Calculated properties

PtMn5 [Cmmm, orthorhombic], +1.12% shear strain between [001] and [100] | DFT (r2SCAN) | calculated energy gap: 0.00 eV
Li2CuSbS4 [Pc], +2% biaxial strain in the (001) plane, other dimensions held | Hartree-Fock | calculated energy gap: 8.93 eV
ordered Sn0.25Si0.75O2 [Cmmm, orthorhombic] | DFT (LDA) | calculated energy gap: 3.34 eV
GaPt2Mg4Ge [P-6m2, hexagonal] | hybrid DFT (HSE06) | calculated energy gap: 0.00 eV
L10 PtCo, spins parallel | PBEsol+SOC | calculated energy gap: 0.00 eV; vs lab value: PtCo (phase not stated): band gap 0 eV (metallic, no gap)
α-YPS [P-1, triclinic], +0.5% uniaxial strain along [001] | B3PW91 | calculated energy gap: 6.85 eV
ordered K0.5Rb0.5CdIrCl6 [C2, monoclinic] | r²SCANh | calculated energy gap: 3.46 eV
Si2SO3 [C2, monoclinic], C2 order with 38% unlike pairs | DSH | calculated energy gap: 7.61 eV
W3TaS7Te [P3m1, trigonal], +3% uniaxial strain along [11-20] | HSE06+D3(BJ) | calculated energy gap: 0.00 eV
ZnPb3STe3 [R3m, rhombohedral], on the lattice of Cd3ZnSTe3 | DFT-PBEsol (remark: doubtful: a control may not isolate what it is meant to, or may not be quite as described) | calculated energy gap: 0.55 eV
Sn3CdO4 [I4mm, tetragonal], at 8 GPa | PBE0 | calculated energy gap: 1.37 eV
MoTa6 [I4/mmm, tetragonal], at 3 GPa | WC | calculated energy gap: 0.00 eV
CuGaP2Se6 [P-31c] | GW (G₀W₀@HSE06) | calculated energy gap: 1.34 eV
ordered PbZr0.5Ti0.5O3 [Pmm2, orthorhombic], -1.5% biaxial strain in the (001) plane | PBE0 | calculated energy gap: 4.12 eV
TaK3SeTe3 [R3m, rhombohedral] | AM05 | calculated energy gap: 1.38 eV
Ag3W5 [C2/m, monoclinic] | DFT (r2SCAN) | calculated energy gap: 0.00 eV
AuTi4Hf2Sb [Pm, monoclinic] | hybrid DFT (HSE06) | calculated energy gap: 0.00 eV
zinc monoxide [R3m, rhombohedral], -1% biaxial strain in the (10-10) plane | hybrid DFT (HSE06) | calculated energy gap: 2.41 eV; vs lab value: unstrained ZnO (phase not stated): band gap 3.2 eV (probably optical gap)
Bi2Sr2O7 [C2/m, monoclinic], on the lattice of Ba2Bi2O7 | DFT (r2SCAN) | calculated energy gap: 1.18 eV
CrTiHf2N4 [Imma, orthorhombic], Imma order with 46% unlike pairs | hybrid DFT (HSE06) | calculated energy gap: 0.00 eV
C3H9ClGe [P21/m], at 4 GPa | HISS+SOC | calculated energy gap: 7.46 eV
Si7Ge2Sn5 [R3m], at 4 GPa | evGW0@r²SCAN | calculated energy gap: 0.63 eV
Sn3BaO4 [P-62c, hexagonal] | TASK | calculated energy gap: 2.97 eV
CeFe2Ga3 [P6/mmm] | r²SCAN+SOC (remark: doubtful) | calculated energy gap: 0.00 eV
HgLi2SiSSe3 [Cm, monoclinic] | hybrid DFT (HSE06) | calculated energy gap: 2.30 eV
Ni3Co4Pt [Pmm2, orthorhombic] | hybrid DFT (HSE06) | calculated energy gap: 0.00 eV
copper silicofluoride [P-31c, trigonal] | r²SCAN+rVV10 | calculated energy gap: 0.00 eV
α-rhombohedral elemental boron, +1.6% uniaxial strain along [11-20], other dimensions held | HSE03 | calculated energy gap: 1.98 eV; vs lab value: unstrained B (β-rhombohedral, R-3m): band gap 1.5 eV (approximate)
TiCaN2 [I41/amd, tetragonal] | hybrid DFT (HSE06) (remark: doubtful) | calculated energy gap: 0.38 eV
ordered In0.8Ga0.2P [I-4, tetragonal] | hybrid DFT (HSE06) | calculated energy gap: 1.61 eV; vs lab value: In0.8Ga0.2P (alloy, F-43m): band gap 1.54 eV (single crystal, 300 K, direct, absorption)
Sr2Ti2SnO8 [C2/m] | hybrid DFT (HSE06) | calculated energy gap: 4.64 eV
ordered KTa0.25Nb0.75N2 [P-4, tetragonal] | hybrid DFT (HSE06) | calculated energy gap: 3.18 eV